{"compound": "CH3CHI on CO-precovered Rh(111) (9.9 CO/nm²)", "system": "in-plane cell area 1.01 nm²", "method": "optB88-vdW//rev-vdW-DF2", "remark": "the same calculation in rev-vdW-DF2 missed its lab check on clean surfaces; the layer rearranges into a higher form than its reference, and a lower one may exist; an adsorbed state may be short-lived", "formation energy referenced to gas-phase CH4, HI and H2 [eV]": 1.54}
{"compound": "CN adsorbed on Si-terminated IrSi(011) (axes b < a < c) precovered with 15.3 Si per nm²", "system": "1.57 nm² cell", "method": "optB88-vdW//rev-vdW-DF2", "remark": "the same calculation in rev-vdW-DF2 missed its lab check on clean surfaces; the layer is metastable", "formation energy referenced to gas-phase CH4, NH3 and H2 [eV]": 2.03, "adsorption energy relative to that on the clean surface (positive = destabilized) [eV]": -0.24}